Computed values

1. Br₃Cl₄GaTe (P2₁3): r2SCAN+D4 calculated Eg (direct) 3.16 eV
2. Ag₃IrS₆Ta₂ (R3̄m): hybrid DFT (HSE06) calculated Eg (direct) 1.21 eV
3. BrCaCl (Pca2₁): r2SCAN+rVV10 calculated Eg (direct) 5.46 eV
4. Cs2PtH6 (Fm-3m): hybrid DFT (HSE06) calculated Eg (direct) 4.86 eV
5. GeO₄S (Pnma): hybrid DFT (HSE06) calculated Eg (direct) 6.11 eV
6. AlHO₂ (Pmn2₁): hybrid DFT (HSE06) calculated Eg (direct) 7.90 eV
7. Ba₂S₃SeZr (Immm): hybrid DFT (HSE06) calculated Eg (direct) 1.38 eV
8. ZnGe2As2S2 (P-3m1): hybrid DFT (HSE06) calculated Eg (direct) 2.03 eV